First-principles data

DFT (PBE) predicts that the (11-20) surface plane of trigonal Ga2AsSb (No. 156) (10.6-Å-thick slab) has a nearest-neighbor distance averaged over all atoms of 2.523 Å, a z_max − z_min of the slab's atomic positions of 9.235 Å and a minimum atomic pair distance r_min of 2.439 Å. DFT (PBE) gives the (110) surface plane of tetragonal HfTi3N4 (No. 123) (4.3-Å-thick slab) a nearest-neighbor distance averaged over all atoms of 2.076 Å, a z_max − z_min of the slab's atomic positions of 2.308 Å and a minimum atomic pair distance r_min of 2.027 Å. DFT (PBEsol) gives the (111) surface plane of CaF2-type PtAl2 (10.2-Å-thick slab) a nearest-neighbor distance averaged over all atoms of 2.516 Å, a z_max − z_min of the slab's atomic positions of 8.062 Å and a minimum atomic pair distance r_min of 2.496 Å. DFT (PBE) predicts that the (100) surface plane of orthorhombic CuCrF4 (No. 65) (10.1-Å-thick slab) has a nearest-neighbor distance averaged over all atoms of 1.969 Å, a z_max − z_min of the slab's atomic positions of 9.183 Å and a minimum atomic pair distance r_min of 1.909 Å.